Relaxed structures from a DFT study of Ti on Ge's site in Ge4SeS3 (P-1)

They can include metastable forms and reference structures, such as a clean host or a free molecule. Learned potentials proposed many of the starting structures, and made any amorphous part.

A periodic cell (Ge31S24Se8Ti, charge +2), relaxed in HSE06:
64
Lattice="2.3529 -11.3034 -0.0003 -11.5463 -0.0593 -0.0006 -3.515 2.8268 -10.6645" pbc="T T T"
Ge -1.117 -7.306 -9.458
Ge -8.079 -1.783 -9.389
Ge -2.235 -1.796 -9.399
Ge -11.424 1.008 -9.354
Ge -5.739 1.042 -9.38
Ge -6.81 -7.416 -9.334
Ge -4.553 -4.671 -9.295
Ge -10.317 -4.583 -9.32
S -9.171 -7.853 -9.089
S -3.426 -7.854 -9.083
S -4.626 -2.258 -9.107
S -10.45 -2.179 -9.051
S -13.836 0.59 -9.139
S -8.101 0.65 -9.069
S -12.728 -4.999 -9.038
S -6.934 -5.01 -8.982
S -5.144 0.599 -7.1
Se -0.544 -7.783 -7.042
S -9.819 -5.006 -6.992
S -4.003 -5.039 -6.985
S -10.947 0.632 -6.99
Se -6.325 -7.81 -6.886
Se -7.56 -2.124 -6.915
Se -1.791 -2.099 -6.879
Ge -2.763 0.978 -6.822
Ge -9.607 -7.403 -6.73
Ge -3.814 -7.439 -6.719
Ge -1.649 -4.622 -6.69
Ge -10.815 -1.766 -6.689
Ge -5.035 -1.791 -6.746
Ge -8.577 0.968 -6.715
Ge -7.456 -4.642 -6.628
Ge -4.168 -9.589 -4.056
Ge -1.829 -6.667 -4.1
S -1.723 -9.164 -4.031
Ge -11.097 -3.812 -3.98
Ge -8.937 -1.12 -3.98
Ge -7.648 -6.829 -3.86
Ge -5.257 -3.903 -3.875
Ge -3.116 -1.089 -3.871
Ge -9.972 -9.502 -3.816
Se -10.906 -6.342 -3.824
Se -6.419 -0.778 -3.794
Se -5.109 -6.447 -3.646
S -8.74 -3.496 -3.648
Se -12.2 -0.71 -3.593
S -2.902 -3.481 -3.466
S -7.597 -9.206 -3.401
Ti -1.691 -9.207 -1.807
S -2.09 -6.668 -1.654
S -4.16 -9.297 -1.634
S 0.699 -8.968 -1.561
S -8.132 -6.319 -1.556
S -5.824 -3.477 -1.568
S 0.034 -3.503 -1.555
S -3.733 -0.251 -1.596
S -9.256 -0.74 -1.55
Ge 1.012 -6.566 -1.294
Ge -8.202 -3.9 -1.286
Ge -6.013 -1.055 -1.279
Ge -4.473 -6.893 -1.226
Ge -6.957 -9.733 -1.091
Ge -2.252 -3.972 -1.147
Ge -11.613 -1.162 -1.114

A periodic cell (Ge31S24Se8Ti, charge +1, net moment 1 μB), relaxed in HSE06:
64
Lattice="2.3529 -11.3034 -0.0003 -11.5463 -0.0593 -0.0006 -3.515 2.8268 -10.6645" pbc="T T T"
Ge -12.591 -7.415 -9.505
Ge -6.872 -7.28 -9.475
Ge -5.737 0.989 -9.476
Ge -10.305 -4.611 -9.377
Ge -4.683 -4.631 -9.416
Ge -13.756 -1.857 -9.448
Ge -8.065 -1.778 -9.443
Ge -11.427 0.988 -9.41
S -3.471 -7.83 -9.259
S -9.163 -7.851 -9.167
S -4.616 -2.276 -9.157
S -12.685 -5.026 -9.073
S -10.426 -2.203 -9.08
S -13.822 0.575 -9.135
S -8.111 0.64 -9.104
S -7.024 -4.927 -9.032
S -4.039 -5.012 -7.154
Se -6.375 -7.778 -7.062
S -5.153 0.63 -7.129
Se -0.574 -7.806 -7.011
S -9.817 -5.033 -7.023
S -10.941 0.625 -7.044
Se -7.551 -2.107 -6.946
Se -1.772 -2.129 -6.94
Ge -9.614 -7.433 -6.769
Ge -3.892 -7.377 -6.815
Ge -5.032 -1.761 -6.766
Ge -2.78 0.974 -6.803
Ge -1.656 -4.653 -6.732
Ge -10.804 -1.776 -6.717
Ge -8.573 0.987 -6.749
Ge -7.469 -4.623 -6.637
Ge -7.716 -6.758 -3.962
Ge -11.114 -3.895 -3.961
Ge -5.322 -3.836 -3.972
Ge -8.86 -1.094 -3.953
Ge -9.936 -9.543 -3.886
Ge -3.084 -1.086 -3.874
Ge -3.971 -9.509 -3.831
Ge -1.869 -6.91 -3.823
Se -5.2 -6.366 -3.805
S -7.559 -9.152 -3.661
Se -10.942 -6.433 -3.72
S -8.737 -3.504 -3.681
S -2.944 -3.505 -3.669
Se -12.119 -0.764 -3.723
Se -6.335 -0.723 -3.711
S -1.687 -9.216 -3.111
S -4.684 -9.125 -1.573
S -8.065 -6.313 -1.602
S -2.348 -6.285 -1.552
S -5.816 -3.531 -1.612
S -0.027 -3.502 -1.603
S -9.247 -0.685 -1.597
S 1.232 -9.097 -1.495
S -3.473 -0.773 -1.472
Ge -7.045 -9.562 -1.313
Ge -4.737 -6.698 -1.315
Ge -8.199 -3.904 -1.34
Ge -2.433 -3.872 -1.328
Ge -11.598 -1.156 -1.251
Ge -10.416 -6.747 -1.239
Ge -5.85 -1.14 -1.233
Ti -0.968 -9.755 -0.812

A periodic cell (Ge31S24Se8Ti, net moment 2 μB), relaxed in HSE06:
64
Lattice="2.3529 -11.3034 -0.0003 -11.5463 -0.0593 -0.0006 -3.515 2.8268 -10.6645" pbc="T T T"
Ge -12.584 -7.44 -9.505
Ge -6.866 -7.3 -9.465
Ge -2.225 -1.792 -9.458
Ge -5.722 0.985 -9.469
Ge -10.299 -4.621 -9.374
Ge -4.667 -4.618 -9.426
Ge -8.064 -1.783 -9.448
Ge -11.437 0.999 -9.419
S -3.442 -7.852 -9.219
S -4.627 -2.257 -9.152
S -9.162 -7.852 -9.144
S -12.677 -5.039 -9.08
S -10.427 -2.206 -9.082
S -13.828 0.579 -9.127
S -8.103 0.632 -9.105
S -7.022 -4.932 -9.025
S -4.03 -5.017 -7.15
S -10.939 0.622 -7.055
S -5.143 0.62 -7.112
Se -6.367 -7.78 -7.039
Se -0.57 -7.803 -6.989
S -9.818 -5.038 -7.016
Se -1.773 -2.127 -6.95
Se -7.549 -2.11 -6.95
Ge -3.87 -7.391 -6.808
Ge -5.024 -1.771 -6.761
Ge -2.771 0.972 -6.782
Ge -9.616 -7.442 -6.747
Ge -1.655 -4.656 -6.739
Ge -10.807 -1.775 -6.719
Ge -8.574 0.986 -6.748
Ge -7.47 -4.626 -6.645
Ge -7.712 -6.762 -3.962
Ge -5.325 -3.841 -3.974
Ge -3.975 -9.491 -3.872
Ge -1.89 -6.888 -3.854
Ge -11.122 -3.903 -3.944
Ge -8.852 -1.085 -3.943
Ge -3.113 -1.072 -3.862
Ge -9.946 -9.509 -3.848
Se -5.2 -6.369 -3.813
S -7.551 -9.146 -3.661
Se -10.946 -6.432 -3.705
S -8.745 -3.498 -3.675
S -2.956 -3.5 -3.677
Se -12.133 -0.747 -3.735
Se -6.328 -0.722 -3.715
S -1.724 -9.165 -3.195
S -4.676 -9.122 -1.595
S -8.047 -6.311 -1.606
S -2.358 -6.278 -1.566
S -5.818 -3.553 -1.616
S -0.049 -3.478 -1.6
S -9.263 -0.674 -1.596
S 1.29 -9.115 -1.488
S -3.46 -0.819 -1.501
Ge -7.043 -9.546 -1.315
Ge -4.735 -6.701 -1.325
Ge -8.196 -3.912 -1.343
Ge -2.461 -3.861 -1.333
Ge -11.626 -1.127 -1.275
Ge -10.397 -6.818 -1.23
Ge -5.798 -1.145 -1.241
Ti -1.037 -9.721 -0.764

A periodic cell (Ge31S24Se8Ti, charge -1, net moment 3 μB), relaxed in HSE06:
64
Lattice="2.3529 -11.3034 -0.0003 -11.5463 -0.0593 -0.0006 -3.515 2.8268 -10.6645" pbc="T T T"
Ge -12.523 -7.477 -9.485
Ge -6.755 -7.222 -9.542
Ge -4.672 -4.73 -9.491
Ge -10.273 -4.638 -9.363
Ge -8.028 -1.782 -9.433
Ge -2.252 -1.802 -9.445
Ge -5.657 0.929 -9.435
Ge -11.427 1.042 -9.418
S -3.371 -7.901 -9.226
S -9.151 -7.838 -9.142
S -12.657 -5.059 -9.082
S -4.631 -2.253 -9.148
S -10.403 -2.213 -9.086
S -13.824 0.581 -9.124
S -8.068 0.637 -9.107
S -7.042 -4.889 -9.047
S -4.01 -5.074 -7.205
Se -6.313 -7.768 -7.115
S -10.923 0.627 -7.064
S -5.124 0.604 -7.076
Se -0.552 -7.813 -6.974
S -9.808 -5.044 -7.007
Se -7.542 -2.108 -6.937
Se -1.766 -2.143 -6.944
Ge -9.583 -7.46 -6.772
Ge -3.812 -7.441 -6.845
Ge -1.654 -4.683 -6.754
Ge -5.001 -1.803 -6.783
Ge -8.555 1.01 -6.77
Ge -2.751 0.96 -6.78
Ge -7.452 -4.633 -6.666
Ge -10.796 -1.775 -6.736
Ge -7.736 -6.736 -3.962
Ge -5.346 -3.836 -3.976
Ge -3.973 -9.474 -3.852
Ge -11.146 -3.9 -3.945
Ge -8.869 -1.073 -3.94
Ge -3.147 -1.058 -3.852
Ge -10.004 -9.478 -3.831
Ge -1.917 -6.915 -3.83
Se -5.219 -6.361 -3.82
S -7.602 -9.122 -3.683
Se -10.969 -6.427 -3.7
S -8.767 -3.488 -3.667
S -2.978 -3.484 -3.682
Se -12.166 -0.724 -3.736
Se -6.349 -0.71 -3.711
S -1.739 -9.174 -3.112
S -4.724 -9.104 -1.6
S -8.057 -6.305 -1.601
S -2.391 -6.253 -1.568
S -5.832 -3.547 -1.616
S -0.074 -3.467 -1.603
S -9.294 -0.65 -1.6
S 1.287 -9.107 -1.468
S -3.473 -0.836 -1.48
Ge -7.088 -9.515 -1.328
Ge -4.765 -6.683 -1.326
Ge -8.206 -3.908 -1.332
Ge -2.49 -3.841 -1.327
Ge -11.656 -1.113 -1.282
Ge -10.426 -6.805 -1.217
Ge -5.814 -1.13 -1.235
Ti -1.014 -9.757 -0.652

A periodic cell (Ge31S24Se8Ti, charge -2, net moment 2 μB), relaxed in HSE06:
64
Lattice="2.3529 -11.3034 -0.0003 -11.5463 -0.0593 -0.0006 -3.515 2.8268 -10.6645" pbc="T T T"
Ge -6.468 -7.122 -9.62
Ge -4.701 -5.012 -9.576
Ge -12.425 -7.549 -9.394
Ge -10.252 -4.663 -9.356
Ge -8.016 -1.8 -9.416
Ge -2.396 -1.718 -9.427
Ge -5.581 0.847 -9.372
Ge -11.538 1.147 -9.398
S -3.279 -7.984 -9.21
S -9.369 -7.835 -9.086
S -12.628 -5.096 -9.097
S -7.055 -4.872 -9.135
S -10.396 -2.231 -9.097
S -4.707 -2.024 -9.116
S -13.912 0.643 -9.067
S -8.037 0.612 -9.121
S -4.035 -5.147 -7.284
Se -6.288 -7.752 -7.188
S -10.94 0.633 -7.075
S -9.785 -5.05 -7.007
Se -1.8 -2.14 -6.953
S -5.185 0.666 -6.98
Se -0.618 -7.777 -6.861
Ge -3.78 -7.497 -6.857
Se -7.558 -2.126 -6.926
Ge -9.617 -7.488 -6.782
Ge -1.699 -4.689 -6.81
Ge -10.82 -1.769 -6.769
Ge -5.008 -1.762 -6.808
Ge -8.57 1.029 -6.818
Ge -7.418 -4.662 -6.746
Ge -2.812 0.997 -6.716
Ge -7.732 -6.72 -3.96
Ge -5.359 -3.831 -3.968
Ge -3.951 -9.477 -3.858
Ge -11.137 -3.896 -3.945
Ge -8.864 -1.074 -3.948
Ge -3.159 -1.062 -3.86
Ge -9.984 -9.46 -3.837
Ge -1.902 -6.915 -3.83
Se -5.217 -6.355 -3.826
S -7.58 -9.109 -3.686
Se -10.963 -6.418 -3.681
S -8.766 -3.484 -3.66
S -2.987 -3.489 -3.681
Se -12.175 -0.71 -3.73
Se -6.352 -0.708 -3.697
S -1.699 -9.186 -3.12
S -4.699 -9.103 -1.613
S -8.039 -6.299 -1.596
S -2.386 -6.253 -1.574
S -5.835 -3.549 -1.612
S -0.08 -3.449 -1.605
S -9.297 -0.645 -1.605
S 1.345 -9.097 -1.471
S -3.473 -0.877 -1.489
Ge -7.063 -9.505 -1.325
Ge -4.756 -6.685 -1.326
Ge -8.201 -3.909 -1.31
Ge -2.494 -3.844 -1.32
Ge -11.663 -1.094 -1.273
Ge -10.414 -6.791 -1.171
Ge -5.83 -1.126 -1.191
Ti -0.912 -9.829 -0.702

A periodic cell (Ge31S24Se8Ti, charge +2), relaxed in DD-RSH-CAM with forces of up to 0.10 eV/Å left:
64
Lattice="2.3529 -11.3034 -0.0003 -11.5463 -0.0593 -0.0006 -3.515 2.8268 -10.6645" pbc="T T T"
Ge -1.12 -7.304 -9.471
Ge -8.082 -1.785 -9.4
Ge -2.235 -1.797 -9.411
Ge -11.423 1.006 -9.362
Ge -5.738 1.041 -9.387
Ge -6.811 -7.416 -9.343
Ge -4.556 -4.676 -9.301
Ge -10.313 -4.583 -9.325
S -9.173 -7.851 -9.094
S -3.429 -7.855 -9.086
S -4.628 -2.262 -9.112
S -10.454 -2.178 -9.054
S -13.838 0.591 -9.144
S -8.102 0.651 -9.075
S -12.728 -4.996 -9.045
S -6.938 -5.008 -8.982
S -5.141 0.597 -7.102
Se -0.545 -7.783 -7.047
S -9.822 -5.005 -6.989
S -4.003 -5.04 -6.987
S -10.946 0.632 -6.989
Se -6.327 -7.808 -6.887
Se -7.563 -2.121 -6.915
Se -1.795 -2.096 -6.879
Ge -2.76 0.975 -6.821
Ge -9.605 -7.403 -6.725
Ge -3.813 -7.441 -6.715
Ge -1.647 -4.622 -6.688
Ge -10.814 -1.766 -6.684
Ge -5.034 -1.794 -6.742
Ge -8.576 0.967 -6.712
Ge -7.458 -4.641 -6.621
Ge -4.167 -9.584 -4.065
Ge -1.833 -6.666 -4.109
S -1.723 -9.161 -4.03
Ge -11.099 -3.812 -3.982
Ge -8.937 -1.118 -3.984
Ge -7.65 -6.83 -3.865
Ge -5.256 -3.902 -3.876
Ge -3.118 -1.087 -3.873
Ge -9.975 -9.502 -3.817
Se -10.902 -6.346 -3.824
Se -6.415 -0.779 -3.795
Se -5.107 -6.449 -3.646
S -8.74 -3.495 -3.648
Se -12.198 -0.713 -3.59
S -2.902 -3.48 -3.461
S -7.6 -9.206 -3.396
Ti -1.694 -9.201 -1.802
S -2.084 -6.677 -1.653
S -4.15 -9.3 -1.634
S 0.695 -8.97 -1.556
S -8.131 -6.319 -1.554
S -5.822 -3.477 -1.563
S -3.731 -0.243 -1.591
S 0.036 -3.506 -1.549
S -9.253 -0.739 -1.546
Ge 1.012 -6.567 -1.287
Ge -8.202 -3.899 -1.281
Ge -6.01 -1.051 -1.271
Ge -4.469 -6.897 -1.217
Ge -6.963 -9.731 -1.078
Ge -2.251 -3.968 -1.135
Ge -11.609 -1.163 -1.104

A periodic cell (Ge31S24Se8Ti, charge +1, net moment 1 μB), relaxed in DD-RSH-CAM:
64
Lattice="2.3529 -11.3034 -0.0003 -11.5463 -0.0593 -0.0006 -3.515 2.8268 -10.6645" pbc="T T T"
Ge -12.592 -7.415 -9.518
Ge -6.876 -7.277 -9.477
Ge -13.756 -1.858 -9.459
Ge -8.067 -1.777 -9.453
Ge -5.737 0.988 -9.485
Ge -10.304 -4.611 -9.382
Ge -4.687 -4.629 -9.414
Ge -11.425 0.985 -9.417
S -3.473 -7.829 -9.263
S -9.166 -7.852 -9.171
S -4.618 -2.274 -9.159
S -12.685 -5.024 -9.076
S -10.429 -2.202 -9.083
S -13.822 0.575 -9.142
S -8.114 0.642 -9.108
S -7.031 -4.921 -9.032
S -4.039 -5.009 -7.15
Se -6.379 -7.776 -7.06
S -5.152 0.633 -7.13
Se -0.576 -7.805 -7.012
S -9.819 -5.035 -7.02
S -10.941 0.625 -7.042
Se -7.553 -2.103 -6.946
Se -1.775 -2.127 -6.94
Ge -9.613 -7.435 -6.764
Ge -3.89 -7.377 -6.808
Ge -5.03 -1.759 -6.759
Ge -2.778 0.972 -6.803
Ge -1.655 -4.654 -6.727
Ge -10.803 -1.777 -6.712
Ge -8.571 0.985 -6.745
Ge -7.471 -4.623 -6.628
Ge -7.719 -6.758 -3.965
Ge -11.117 -3.894 -3.965
Ge -5.323 -3.835 -3.975
Ge -8.863 -1.092 -3.959
Ge -9.936 -9.542 -3.893
Ge -3.086 -1.089 -3.881
Ge -3.969 -9.507 -3.835
Ge -1.871 -6.911 -3.827
Se -5.199 -6.367 -3.807
S -7.558 -9.152 -3.661
Se -10.939 -6.434 -3.722
S -8.738 -3.503 -3.683
S -2.943 -3.51 -3.67
Se -12.116 -0.767 -3.725
Se -6.333 -0.725 -3.712
S -1.683 -9.218 -3.115
S -4.681 -9.126 -1.571
S -8.063 -6.313 -1.598
S -5.817 -3.532 -1.606
S -0.025 -3.504 -1.599
S -9.245 -0.685 -1.594
S 1.243 -9.098 -1.495
S -2.344 -6.288 -1.549
S -3.469 -0.782 -1.474
Ge -7.045 -9.56 -1.306
Ge -4.735 -6.696 -1.308
Ge -8.202 -3.901 -1.335
Ge -2.434 -3.873 -1.322
Ge -10.415 -6.75 -1.233
Ge -11.597 -1.156 -1.243
Ge -5.846 -1.14 -1.226
Ti -0.973 -9.753 -0.805

A periodic cell (Ge31S24Se8Ti, net moment 2 μB), relaxed in DD-RSH-CAM with forces of up to 0.13 eV/Å left:
64
Lattice="2.3529 -11.3034 -0.0003 -11.5463 -0.0593 -0.0006 -3.515 2.8268 -10.6645" pbc="T T T"
Ge -12.587 -7.44 -9.516
Ge -6.875 -7.304 -9.464
Ge -8.067 -1.783 -9.459
Ge -2.226 -1.794 -9.468
Ge -5.723 0.989 -9.473
Ge -10.298 -4.621 -9.377
Ge -4.663 -4.608 -9.411
Ge -11.436 0.997 -9.425
S -3.44 -7.851 -9.208
S -9.168 -7.853 -9.144
S -12.677 -5.038 -9.082
S -4.631 -2.252 -9.147
S -10.429 -2.205 -9.084
S -13.829 0.577 -9.133
S -8.105 0.634 -9.108
S -7.023 -4.93 -9.021
S -4.031 -5.013 -7.13
S -10.94 0.621 -7.054
S -5.143 0.624 -7.108
Se -6.373 -7.775 -7.029
Se -0.572 -7.799 -6.986
S -9.821 -5.042 -7.011
Se -7.55 -2.104 -6.949
Se -1.774 -2.122 -6.948
Ge -3.869 -7.393 -6.791
Ge -2.77 0.974 -6.781
Ge -9.616 -7.445 -6.737
Ge -1.651 -4.654 -6.734
Ge -10.805 -1.777 -6.713
Ge -5.023 -1.766 -6.749
Ge -8.573 0.986 -6.743
Ge -7.474 -4.623 -6.637
Ge -7.714 -6.76 -3.967
Ge -5.325 -3.841 -3.978
Ge -9.942 -9.508 -3.854
Ge -3.986 -9.489 -3.89
Ge -1.891 -6.884 -3.869
Ge -11.124 -3.904 -3.948
Ge -8.855 -1.081 -3.949
Ge -3.113 -1.078 -3.871
Se -5.198 -6.371 -3.814
S -7.547 -9.144 -3.664
Se -10.943 -6.435 -3.708
S -8.747 -3.495 -3.676
S -2.952 -3.507 -3.678
Se -12.13 -0.751 -3.736
Se -6.328 -0.723 -3.716
S -1.725 -9.169 -3.238
S -4.67 -9.124 -1.598
S -8.041 -6.31 -1.603
S -2.35 -6.29 -1.565
S -5.819 -3.557 -1.612
S -0.047 -3.477 -1.596
S -9.261 -0.673 -1.592
S 1.302 -9.107 -1.493
S -3.462 -0.836 -1.507
Ge -7.04 -9.543 -1.31
Ge -4.73 -6.704 -1.318
Ge -8.199 -3.911 -1.337
Ge -2.46 -3.869 -1.328
Ge -11.623 -1.125 -1.265
Ge -10.389 -6.814 -1.224
Ge -5.799 -1.151 -1.234
Ti -1.049 -9.72 -0.777

A periodic cell (Ge31S24Se8Ti, charge -2, net moment 2 μB), relaxed in DD-RSH-CAM:
64
Lattice="2.3529 -11.3034 -0.0003 -11.5463 -0.0593 -0.0006 -3.515 2.8268 -10.6645" pbc="T T T"
Ge -6.502 -7.13 -9.593
Ge -4.698 -4.98 -9.545
Ge -12.424 -7.547 -9.398
Ge -10.251 -4.664 -9.361
Ge -8.017 -1.801 -9.425
Ge -2.395 -1.724 -9.436
Ge -5.579 0.845 -9.375
Ge -11.533 1.146 -9.404
S -3.284 -7.982 -9.209
S -9.374 -7.831 -9.085
S -12.634 -5.092 -9.1
S -7.063 -4.867 -9.131
S -10.399 -2.229 -9.102
S -4.714 -2.022 -9.117
S -13.911 0.642 -9.074
S -8.04 0.617 -9.126
S -4.038 -5.146 -7.258
Se -6.294 -7.746 -7.163
S -10.942 0.632 -7.073
S -9.792 -5.051 -7.004
Se -1.808 -2.138 -6.951
S -5.185 0.663 -6.976
Se -0.622 -7.772 -6.857
Se -7.566 -2.12 -6.922
Ge -9.617 -7.488 -6.771
Ge -3.771 -7.502 -6.847
Ge -1.694 -4.691 -6.803
Ge -10.821 -1.772 -6.767
Ge -5.012 -1.767 -6.8
Ge -8.571 1.025 -6.815
Ge -7.425 -4.661 -6.736
Ge -2.809 0.997 -6.713
Ge -7.733 -6.717 -3.964
Ge -5.359 -3.832 -3.969
Ge -8.866 -1.073 -3.954
Ge -3.964 -9.48 -3.868
Ge -11.139 -3.896 -3.948
Ge -3.156 -1.073 -3.87
Ge -9.974 -9.461 -3.846
Ge -1.904 -6.901 -3.846
Se -5.215 -6.359 -3.833
S -7.568 -9.106 -3.693
Se -10.962 -6.42 -3.688
S -8.766 -3.483 -3.662
S -2.984 -3.501 -3.684
Se -12.169 -0.715 -3.733
Se -6.351 -0.711 -3.706
S -1.7 -9.184 -3.164
S -4.687 -9.107 -1.607
S -8.031 -6.3 -1.591
S -2.374 -6.263 -1.572
S -5.834 -3.551 -1.604
S -0.076 -3.449 -1.599
S -9.291 -0.648 -1.601
S 1.362 -9.089 -1.477
S -3.476 -0.894 -1.498
Ge -7.059 -9.504 -1.32
Ge -4.75 -6.684 -1.321
Ge -8.202 -3.908 -1.304
Ge -2.492 -3.847 -1.314
Ge -11.659 -1.092 -1.265
Ge -10.408 -6.781 -1.165
Ge -5.836 -1.129 -1.188
Ti -0.913 -9.827 -0.748

A periodic cell (Ge31S24Se8Ti, charge -1, net moment 3 μB), relaxed in DD-RSH-CAM with forces of up to 0.11 eV/Å left:
64
Lattice="2.3529 -11.3034 -0.0003 -11.5463 -0.0593 -0.0006 -3.515 2.8268 -10.6645" pbc="T T T"
Ge -12.514 -7.454 -9.475
Ge -6.815 -7.27 -9.49
Ge -4.641 -4.666 -9.41
Ge -10.278 -4.633 -9.367
Ge -8.042 -1.78 -9.432
Ge -2.265 -1.785 -9.448
Ge -5.668 0.95 -9.427
Ge -11.441 1.041 -9.407
S -3.387 -7.873 -9.241
S -9.195 -7.829 -9.125
S -12.675 -5.036 -9.091
S -10.423 -2.202 -9.094
S -4.66 -2.221 -9.135
S -13.848 0.604 -9.123
S -8.085 0.65 -9.115
S -7.026 -4.91 -9.039
Se -6.338 -7.771 -7.061
S -4.033 -5.054 -7.132
S -5.153 0.621 -7.062
Se -0.591 -7.797 -6.957
S -9.826 -5.043 -7.002
S -10.938 0.624 -7.048
Se -7.57 -2.113 -6.924
Se -1.787 -2.142 -6.942
Ge -3.803 -7.445 -6.843
Ge -5.019 -1.799 -6.758
Ge -8.559 0.986 -6.764
Ge -2.77 0.967 -6.762
Ge -9.6 -7.457 -6.74
Ge -1.639 -4.69 -6.742
Ge -10.806 -1.786 -6.732
Ge -7.465 -4.652 -6.648
Ge -7.712 -6.739 -3.974
Ge -11.143 -3.875 -3.957
Ge -5.333 -3.84 -3.984
Ge -9.959 -9.478 -3.862
Ge -4.009 -9.5 -3.89
Ge -1.883 -6.883 -3.885
Ge -8.886 -1.075 -3.948
Ge -3.14 -1.089 -3.867
Se -5.191 -6.367 -3.815
S -7.554 -9.126 -3.696
Se -10.938 -6.406 -3.731
S -8.761 -3.485 -3.667
S -2.956 -3.515 -3.68
Se -12.156 -0.726 -3.725
Se -6.359 -0.729 -3.727
S -1.724 -9.184 -3.258
S -4.672 -9.127 -1.591
S -8.052 -6.302 -1.589
S -2.341 -6.306 -1.575
S -5.835 -3.551 -1.606
S -0.063 -3.477 -1.588
S -9.271 -0.658 -1.587
S 1.314 -9.093 -1.493
S -3.484 -0.856 -1.496
Ge -7.054 -9.517 -1.318
Ge -4.724 -6.706 -1.311
Ge -8.211 -3.9 -1.316
Ge -2.471 -3.876 -1.313
Ge -11.636 -1.12 -1.257
Ge -10.399 -6.776 -1.23
Ge -5.836 -1.157 -1.236
Ti -1.021 -9.74 -0.827

A periodic cell (Ge31S24Se8Ti, charge -1, net moment 1 μB), relaxed in DD-RSH-CAM:
64
Lattice="2.3529 -11.3034 -0.0003 -11.5463 -0.0593 -0.0006 -3.515 2.8268 -10.6645" pbc="T T T"
Ge -12.544 -7.425 -9.499
Ge -6.822 -7.283 -9.479
Ge -2.243 -1.786 -9.453
Ge -10.271 -4.63 -9.37
Ge -4.615 -4.648 -9.426
Ge -8.051 -1.791 -9.432
Ge -11.438 1.027 -9.409
Ge -5.705 0.976 -9.444
S -3.421 -7.85 -9.223
S -9.16 -7.828 -9.145
S -12.674 -5.026 -9.084
S -10.43 -2.202 -9.089
S -4.644 -2.249 -9.149
S -13.843 0.606 -9.119
S -8.1 0.64 -9.11
S -7.004 -4.925 -9.036
S -4.025 -5.044 -7.135
S -5.162 0.615 -7.082
Se -6.346 -7.78 -7.048
Se -0.591 -7.793 -6.98
S -9.822 -5.035 -7.004
S -10.947 0.626 -7.044
Se -7.563 -2.122 -6.924
Se -1.785 -2.143 -6.942
Ge -3.821 -7.424 -6.805
Ge -5.028 -1.802 -6.751
Ge -8.571 0.979 -6.753
Ge -2.782 0.972 -6.768
Ge -9.603 -7.44 -6.74
Ge -1.632 -4.689 -6.724
Ge -10.809 -1.788 -6.723
Ge -7.449 -4.66 -6.64
Ge -7.706 -6.741 -3.978
Ge -11.14 -3.874 -3.969
Ge -5.33 -3.839 -3.995
Ge -9.961 -9.484 -3.873
Ge -3.984 -9.497 -3.894
Ge -1.878 -6.879 -3.888
Ge -8.886 -1.076 -3.949
Ge -3.138 -1.086 -3.876
Se -5.184 -6.366 -3.821
S -7.558 -9.134 -3.688
Se -10.938 -6.403 -3.732
S -8.755 -3.484 -3.668
S -2.949 -3.512 -3.668
Se -12.153 -0.734 -3.727
Se -6.36 -0.727 -3.712
S -1.718 -9.173 -3.249
S -4.66 -9.13 -1.599
S -8.054 -6.312 -1.597
S -2.335 -6.318 -1.571
S -5.833 -3.556 -1.617
S -0.062 -3.487 -1.593
S -9.275 -0.662 -1.585
S 1.276 -9.104 -1.51
S -3.482 -0.809 -1.509
Ge -7.04 -9.529 -1.32
Ge -4.719 -6.704 -1.307
Ge -8.21 -3.911 -1.323
Ge -2.464 -3.892 -1.308
Ge -11.64 -1.13 -1.262
Ge -10.412 -6.8 -1.225
Ge -5.817 -1.153 -1.226
Ti -1.053 -9.71 -0.77
